We ran HSE06 on a pair made of F incorporated on the O sublattice and an interstitial F atom in α-quartz silicon dioxide (charge -1, spin 1/2, about C1 symmetry, nucleus: O with 2 Si at 1.60 to 1.69 Å, 3.41 Å from the atom with the most spin) (remark: this charge is never the stable one) and found that its ¹⁷O HFC principal value A_ii (lowest in magnitude) is -12.4 MHz, its principal component of A(¹⁷O) with the second-largest magnitude is -12.5 MHz, its principal component of A(¹⁷O) with the largest absolute value is -19.5 MHz and its core correction A_1c to the ¹⁷O Fermi-contact hyperfine coupling is 1.41 MHz.

When the O self-interstitial in ferroelectric orthorhombic hafnium dioxide (charge +1, spin 1/2, about C1 symmetry, nucleus: O with 3 Hf at 2.04 to 2.17 Å, 2.43 Å from the atom with the most spin) is calculated with HSE06 (remark: this charge is never the stable one; the electron may be partly the host's own), the ¹⁷O HFC principal value A_ii (lowest in magnitude) is 2.38 MHz, the principal component of A(¹⁷O) with the second-largest magnitude is 2.73 MHz, the principal component of A(¹⁷O) with the largest absolute value is -21.9 MHz and the core correction A_1c to the ¹⁷O Fermi-contact hyperfine coupling is 6.62 MHz.